Computed values

According to HSE06, Cu₂CdGeSe₂S₂ in P1, No. 1 (remark: doubtful: it includes the strain energy of another functional's geometry) has a ΔE_mix vs. I-4 Cu₂CdGeSe₄ and I-4 Cu₂CdGeS₄ of 3.914 meV atom⁻¹.